When La<sub>2</sub>GeS<sub>5</sub> (100) in Pbam (3.9 Å slab) is calculated with HSE06 hybrid DFT, the computed VBM–CBM gap is 1.5 eV.
We ran HISS on Nb substituting for Ta (next to 5 Ta and 3 W) in Ta4W3 in R-3m (1 in 16) and found that its density of states N(E) averaged over approximately E<sub>F</sub> ± 0.4 eV is 0.672 states/eV per atom.
When Pt<sub>10</sub>CuAg in Cm is calculated with r2SCAN meta-GGA, the ΔE<sub>f</sub> is 0.0 eV per atom.
When MgPdAu6 in Fmmm is calculated with DFT (PBEsol), the volume is 17 Å³/atom.
We ran HSE06 hybrid DFT on Y<sub>6</sub>Al<sub>2</sub>N in Fm-3m and found that its density of states N(E) averaged over approximately E<sub>F</sub> ± 0.4 eV is 0.661 states/eV per atom.
We ran optPBE-vdW on FePt<sub>4</sub>Pd<sub>4</sub> (110) in I4/mmm (17.4 Å slab) and found that its WF is 5.4 eV.
When ZrTi<sub>2</sub>V<sub>2</sub>N<sub>5</sub> (001) in I4/mmm (10.6 Å slab) is calculated with TM (remark: doubtful: it includes the strain energy of another functional's geometry), the specific surface energy is 1.5 J m⁻².
We ran DFT (PBEsol) on TiNbMo<sub>4</sub>Ru<sub>2</sub> (11-20) in R-3m (11.0 Å slab) and found that its specific surface energy is 2.7 J m⁻².
When GeSi<sub>5</sub>C<sub>5</sub>Sn in P2 is calculated with HSE06 hybrid DFT, the computed largest E<sub>g</sub> near the Fermi energy is 0.770 eV and the computed HOMO-LUMO energy gap ΔE<sub>HL</sub> is 0.770 eV.
When ScTiO in P4/nmm is calculated with HSE06 hybrid DFT, the density of states N(E) averaged over approximately E<sub>F</sub> ± 0.2 eV is 0.528 states/eV per atom.
When Ga<sub>Si</sub> in ZrNi<sub>2</sub>Si<sub>2</sub> in I4/mmm (x_Ga = 25%) is calculated with r²SCAN+rVV10, the density of states N(E) averaged over approximately E<sub>F</sub> ± 0.4 eV is 0.640 states/eV per atom.
When P substituting for O (3-fold site) in CaMgAsO4F in C2/c (12.5% P) is calculated with HSE06 hybrid DFT, the computed largest E<sub>g</sub> near the Fermi energy is 2.014 eV, the computed HOMO-LUMO energy gap ΔE<sub>HL</sub> is 1.484 eV, the total magnetic moment per cell is 1 μB and the largest on-site spin moment is 0.410 μB.
We ran DFT (PBEsol) on Ba6IrO2 in C2/m (remark: without LO-TO splitting) and found that its highest-frequency Γ mode without LO–TO splitting is 354 cm^-1.
When CdSbO<sub>2</sub>Cl (110) in P2<sub>1</sub>/m (13.2 Å slab) is calculated with HSE06 hybrid DFT, the electron affinity is 3.4 eV.
Measurements on YVO4 (I41/amd) find a band gap of 3.8 eV. When scheelite-type YVO<sub>4</sub> is calculated with HSE06 hybrid DFT, the computed VBM–CBM gap is 4.5 eV.
When Ir<sub>3</sub>InAl<sub>2</sub> in P4/mmm is calculated with r2SCAN meta-GGA, the density of states N(E) averaged over approximately E<sub>F</sub> ± 0.4 eV is 0.237 states/eV per atom.
When Mg<sub>2</sub>GeSe<sub>4</sub> in I-42m is calculated with DFT (PBEsol), the volume is 27 Å³/atom.
We ran DFT (PBEsol) on the (100) surface of Ga3Al2Sb5 in C2 (9.7 Å film) and found that its specific surface energy is 0.7 J m⁻².
We ran HSE06 hybrid DFT on v<sub>Au</sub><sup>0</sup> (site 3 of 3) in Sr<sub>2</sub>Au<sub>4</sub>AgZn<sub>3</sub> in P-4m2 (supercell of 30 atoms) and found that its density of states N(E) averaged over approximately E<sub>F</sub> ± 0.4 eV is 0.344 states/eV per atom.
When ordered In<sub>0.5</sub>Ga<sub>0.5</sub>Sb (110) in Pmc2<sub>1</sub> (15.4 Å slab) is calculated with r2SCAN meta-GGA, the specific surface energy is 0.4 J m⁻².
When Cd<sub>Cu</sub> in RbCuO in I4/mmm (1 out of 12) is calculated with DFT (PBEsol) (remark: doubtful: the moment doesn't fit the electron count, so bands are partly filled on this k-mesh), the computed largest E<sub>g</sub> near the Fermi energy is 0.432 eV and the computed HOMO-LUMO energy gap ΔE<sub>HL</sub> is 0.000 eV.
When CaPdO3 in P6322 is calculated with LAK, the volume is 14 Å³/atom.
We ran WC on Sn<sub>Al</sub> in SrAlSi<sub>2</sub> in P-3m1 (x_Sn = 25%) and found that its density of states N(E) averaged over approximately E<sub>F</sub> ± 0.4 eV is 0.300 states/eV per atom.
We ran PET-MAD-S 1.6 (machine-learned potential) on the (11-20) surface of Ga2Al3PAs4 in R3m (6.0 Å film) and found that its specific surface energy is 0.8 J m⁻².